Simulation summary

We ran DD-r²SCANH on BaPtWO6 in P312 and found that its calculated band gap is 3.9 eV.